First-principles data

When RhO(CH2CHCH2)* → Rh(CH2CHCH2)* + O* on Rh(111) is calculated with harmonic transition-state theory on RPBE//rev-vdW-DF2, the log10 of the forward rate constant in s⁻¹ at 200 °C is 11.8, the log10 of the forward rate constant in s⁻¹ at 300 °C is 11.9, the log10 of the forward rate constant in s⁻¹ at 400 °C is 12.0 and the log10 k_b (s⁻¹ per site, unit coverages) at 300 °C is 10.6. When AlF3* → AlF2* + F* on Ru(0001) is calculated with harmonic transition-state theory on r2SCAN+rVV10//rev-vdW-DF2 (remark: the same calculation in rev-vdW-DF2 missed its lab check on barriers), the log10 of the forward rate constant in s⁻¹ at 200 °C is 2.3, the log10 of the forward rate constant in s⁻¹ at 300 °C is 4.3, the log10 of the forward rate constant in s⁻¹ at 400 °C is 5.7, the log10 k_b (s⁻¹ per site, unit coverages) at 300 °C is 11.6 and the log10 of the probability of reaction per surface impingement from the gas at 300 °C is 0.0. When the reaction CHCHCHCHCH* + O* → CHCHCCHCH* + OH* on Mo(110) is calculated with harmonic transition-state theory on optB88-vdW//rev-vdW-DF2 (remark: the same calculation in rev-vdW-DF2 missed its lab check on barriers), the log10(k_f/s⁻¹) at 200 °C, per site at unit coverages is -1.4, the log10(k_f/s⁻¹) at 300 °C, per site at unit coverages is 1.1, the log10(k_f/s⁻¹) at 400 °C, per site at unit coverages is 2.9 and the log10 k_b (s⁻¹ per site, unit coverages) at 300 °C is 6.4. We ran harmonic transition-state theory on optB88-vdW//rev-vdW-DF2 on H loss from adsorbed H2O to give OH* and H* on β-Mo2N(001) with Mo/N termination (remark: the same calculation in rev-vdW-DF2 missed its lab check on barriers) and found that its log10 of the forward rate constant in s⁻¹ at 200 °C is 8.5, its log10 of the forward rate constant in s⁻¹ at 300 °C is 9.2, its log10 of the forward rate constant in s⁻¹ at 400 °C is 9.7, its log10 k_b (s⁻¹ per site, unit coverages) at 300 °C is 3.1 and its log10 of the probability of reaction per surface impingement from the gas at 300 °C is -0.1.